First-principles data

## Ge2SSe, isolated sheet, under -1.2% of biaxial strain in its plane
PBE results
length of lattice vector a: 3.796 angstrom
unit-cell parameter b: 4.293 angstrom
height difference Δz between the highest and lowest atoms: 2.510 angstrom